the reaction HCOOH* → HCO* + OH* on Mo(321) precovered with 2.7 CH2CHCH2 per nm², 1.11 nm² cell / RPBE//rev-vdW-DF2 (remark: any barrier to entering the layer is left out) / apparent activation energy relative to the gas-phase reactant -0.07 eV